DFT results

tetragonal (P42/nmc) ZrO2 with N on 3.12% of the anion sites and F on 3.12% of the anion sites, stress-free, Zr32O60N2F2 cell by r2SCAN+rVV10 => mean Bader charge on Zr atoms 2.69 e, mean Bader charge on O atoms -1.35 e, mean Bader charge on N atoms -1.69 e, mean Bader charge on F atoms -0.81 e
polar orthorhombic (Pca21) ZrO2, clamped to the polar phase's (001) plane at +2% biaxial strain, in its own lowest orientation by r2SCAN+rVV10 => mean Bader charge on Zr atoms 2.69 e, mean Bader charge on O atoms -1.35 e
tetragonal (P42/nmc) ZrO2 with N on 6.25% of the anion sites and compensating vacancies on 3.12% of the O sites, stress-free, Zr32O58N4 cell by r2SCAN+rVV10 => mean Bader charge on Zr atoms 2.67 e, mean Bader charge on O atoms -1.35 e, mean Bader charge on N atoms -1.75 e
O-deficient orthorhombic Pca2_1 ZrO2 with uncompensated vacancies on 3.12% of the O sites, (111) film at -2% biaxial strain, Zr32O62 cell by r2SCAN+rVV10 => mean Bader charge on Zr atoms 2.61 e, mean Bader charge on O atoms -1.35 e
polar orthorhombic (Pca21) ZrO2 with S on 3.12% of the anion sites, stress-free, Zr32O62S2 cell by r2SCAN+rVV10 => mean Bader charge on Zr atoms 2.67 e, mean Bader charge on O atoms -1.34 e, mean Bader charge on S atoms -1.13 e
antipolar Pbca phase of ZrO2 with uncompensated oxygen vacancies at 4.69% of the oxygen sites, stress-free, Zr32O61 cell by r2SCAN+rVV10 => mean Bader charge on Zr atoms 2.57 e, mean Bader charge on O atoms -1.35 e
B1-phase AlN with Zr occupying 6.25% of the cation sites and 2.08% of the cation sites vacant for charge compensation, stress-free, one quasi-random Al44Zr3N48 cell by r2SCAN+rVV10 => mean Bader charge on Zr atoms 2.37 e, mean Bader charge on Al atoms 2.54 e, mean Bader charge on N atoms -2.48 e